Calculated properties

DFT (PBEsol) gives Fe3NiN (Pm-3m) a spin-resolved e-ph coupling parameter λ (minority spin) of 1.34 and a spin-resolved λ_tr for the minority channel of 1.30.
DFT (PBEsol) predicts that NiPt3 (P4/mmm) has a spin-resolved e-ph coupling parameter λ (minority spin) of 0.34 and a spin-resolved λ_tr for the minority channel of 0.37.